First-principles data

* Ga2 P1 Sb1 in P3m1, trigonal: r2SCAN+rVV10 volume 24 Å³ per atom
* PbSn2Te3 in Immm, (010) surface, 9.5 Å film: DFT-r2SCAN ionization potential 4.4 eV
* Cu1 Ir1 Ni1 S4 in Imma, orthorhombic, neutral Cu self-interstitial (Cu_i), 28-atom cell, from the pure elements: DFT-HSE06 (remark: doubtful: it includes the strain energy of another functional's geometry) formation energy 1.0 eV
* Al2 C1 O1(110) surface in I-42d, tetragonal, 7.8 Å film: LAK ionization potential 5.0 eV
* Al7 Au1 La2 in P4mm, tetragonal, Ga substituting for Al (GaAl) (site 2 of 5), 1 in 28: PET-OMAD-S (machine-learned potential) substitution energy -0.5 eV
* W in Im-3m, Sb substituting for W, 1 in 32: r2SCAN+rVV10 density of states within about 0.4 eV of the Fermi level 0.443 states/eV per atom
* Al1 Ti2 W1(110) surface in Fm-3m, cubic, 4.5 Å film: DFT-HSE06 (remark: doubtful: it includes the strain energy of another functional's geometry) surface energy 2.4 J/m²
* Be1 Hg1 Mg1 S3(11-20) surface in P3m1, trigonal, 5.8 Å film: HSE06@PBE theoretical band gap 3.1 eV
* As1 In6 N2 P3 in Cm, monoclinic, neutral In vacancy defect (VIn) (site 2 of 4), 36-atom cell: PBEsol+D3(BJ) (remark: doubtful: the moment doesn't fit the electron count, so bands are partly filled on this k-mesh) net spin moment of the cell 0.654 μB, largest spin moment on one atom 0.121 μB
* Cu1 O8 P2 Zn2 in P-1, triclinic: r2SCAN+D3(BJ) net magnetic moment 0.1 μB per atom
* Mg5CuZn4 in P4/mmm, neutral O interstitial, 40-atom cell, from the pure elements: BEEF-vdW (remark: doubtful: it includes the strain energy of another functional's geometry) formation energy -3.0 eV
* Au2 Nb1(10-10) surface in P6/mmm, hexagonal, 4.0 Å film: DFT-HSE06 work function 5.3 eV